wurtzite-derived Zn2PN3 / r2SCAN meta-GGA / maximum first-shell bond length around phosphorus 1.722 angstrom
Ga2BP3 (Cmc2_1) / r2SCAN meta-GGA / maximum first-shell bond length around phosphorus 2.053 angstrom
InAl2NP2 (Imm2), +3% biaxial strain in the (001) plane / r2SCAN meta-GGA / maximum first-shell bond length around phosphorus 2.547 angstrom / strain component in the direction normal to (001) -3.499 %
Ga2AlNP2 (Imm2), at 8 GPa / r2SCAN meta-GGA / maximum first-shell bond length around phosphorus 2.279 angstrom / volume change -6.101 %
InAlPSb (Pmm2), -2% biaxial strain in the (001) plane / r2SCAN meta-GGA / maximum first-shell bond length around phosphorus 2.575 angstrom / strain component in the direction normal to (001) 2.003 %
GaAl3N3P (Cm), +3% biaxial strain in the (010) plane / r2SCAN meta-GGA / maximum first-shell bond length around phosphorus 2.287 angstrom / strain component in the direction normal to (010) -1.735 %
Ga4AlP4Sb (Imm2), -1% biaxial strain in the (001) plane / HSE06 hybrid DFT / maximum first-shell bond length around phosphorus 2.389 angstrom / strain component in the direction normal to (001) 0.873 %
2-MnP4, -1% biaxial strain in the (010) plane / HSE06 hybrid DFT / maximum first-shell bond length around phosphorus 2.327 angstrom / strain component in the direction normal to (010) 0.297 %
InGa3PSb2As (Pmm2) / HSE06 hybrid DFT / maximum first-shell bond length around phosphorus 2.566 angstrom
TaNbAsP (Pc), +1.5% biaxial strain in the (010) plane / r2SCAN meta-GGA / maximum first-shell bond length around phosphorus 2.646 angstrom / strain component in the direction normal to (010) -0.635 %
In5P2As2Sb (Cm), -0.8% uniaxial strain along [100] / r2SCAN meta-GGA / maximum first-shell bond length around phosphorus 2.594 angstrom / mean transverse strain ε_trans 0.191 %
InGaAl3P5 (Imm2), -1% biaxial strain in the (001) plane / r2SCAN meta-GGA / maximum first-shell bond length around phosphorus 2.516 angstrom / strain component in the direction normal to (001) 0.973 %
Cd2SnPbGe2P2As2 (P1), -0.8% biaxial strain in the (100) plane / r2SCAN meta-GGA / maximum first-shell bond length around phosphorus 2.707 angstrom / strain component in the direction normal to (100) 0.589 %
HgP2 (Pna2_1), +1.5% uniaxial strain along [001] / r2SCAN meta-GGA / maximum first-shell bond length around phosphorus 2.570 angstrom / mean transverse strain ε_trans -0.452 %
Nb8AsP7 (Cmm2) / r2SCAN meta-GGA / maximum first-shell bond length around phosphorus 2.567 angstrom
Al3P2As (C222), at 4.5 GPa / r2SCAN meta-GGA / maximum first-shell bond length around phosphorus 2.348 angstrom / volume change -4.634 %